HSE06 predicts that Al4PBiSb2 (P-4m2) has a B0 of 60 GPa.

MACE-MPA-0 (machine-learned potential) predicts that InTiZr₄ (P4/mmm) has a B0 of 100 GPa.

SevenNet-0 (machine-learned potential) predicts that CaScPt2Zn (I-4m2) has a B0 of 89 GPa.

PBEsol gives MgY2B6 (P6/mmm) a B0 of 164 GPa.

PBEsol predicts that BiTi₂Zr₂Sb (I4mm) has a B0 of 120 GPa.

SevenNet-0+D3(BJ) (machine-learned potential) gives Hg₂Cd₄Se₂Te₃S (C2) a B0 of 44 GPa.

SevenNet-l3i5 (machine-learned potential) predicts that GaTiSc₂ (P4/mmm) has a B0 of 72 GPa.

PBEsol predicts that SnCo₂Fe₈Si (I4/mmm) has a B0 of 214 GPa.

PET-OMAD-S (machine-learned potential) gives Au2In2Sb (P-3m1) a B0 of 72 GPa.

PBEsol predicts that Zn₂CaSO₆ (R3̄) has a B0 of 117 GPa.

PET-OMAD-S (machine-learned potential) predicts that TlScK₂I₆ (R3) has a B0 of 12 GPa.

PET-OMat-S (machine-learned potential) predicts that Cu4Al3 (Immm) has a B0 of 117 GPa.

PBEsol predicts that TaCoRh (C2/m) has a B0 of 268 GPa.

GFN1-xTB (tight binding) gives Al₄InP₃As₂ (Imm2) a B0 of 67 GPa.

MACE-MPA-0 (machine-learned potential) predicts that GaAg₂BaGe (I4mm) has a B0 of 51 GPa.

PBEsol gives Pb₄CdTe₅ (I4/mmm) a B0 of 45 GPa.